Cl_O in amorphous In-Ga oxide (In:Ga = 1:5), E_F − E_CBM = 0, vs. ½Cl₂ and ½O₂ by HISS (remark: a learned potential made the glass; not checked against measurements) -> standard deviation of the formation energy over sites, charge state +1 0.57 eV
H_i in a-In-Ta-O (In:Ta = 5:1), Fermi level at the conduction band edge, relative to ½H₂ by HISS (remark: a learned potential made the glass; not checked against measurements; single trapped electrons weren't searched, and may be lower in hybrids; some of its traps are shallow in r2SCAN, and may ionise in a larger cell) -> standard deviation of the formation energy over sites, charge state -1 0.52 eV
interstitial Cl in amorphous In-Ga-Zn oxide (In:Ga:Zn = 2:3:1), Fermi level at the conduction band minimum, against ½Cl2 by DFT-r2SCAN (remark: a learned potential made the glass; not checked against measurements) -> standard deviation of the formation energy over sites, charge state -1 0.57 eV
oxygen vacancy (V_O) in amorphous indium tin oxide with In:Sn = 1:1, Fermi level at the conduction band edge, relative to ½O₂ by DFT-HSE06 (remark: a learned potential made the glass; not checked against measurements; some of its traps are shallow in r2SCAN, and may ionise in a larger cell) -> standard deviation of the formation energy over sites, charge state 0 0.54 eV
an O vacancy holding one H in amorphous In-Ga-Sn-Zn oxide (In:Ga:Sn:Zn = 2:1:1:2), Fermi level at the conduction band minimum, against ½O2 and ½H2 by HISS (remark: a learned potential made the glass; not checked against measurements) -> standard deviation of the formation energy over sites, charge state +1 0.59 eV
oxygen vacancy (V_O) in amorphous indium magnesium oxide with In:Mg = 5:1, Fermi level at the conduction band edge, relative to ½O₂ by DFT-HSE06 (remark: a learned potential made the glass; not checked against measurements; some of its traps are shallow in r2SCAN, and may ionise in a larger cell) -> standard deviation of the formation energy over sites, charge state 0 0.40 eV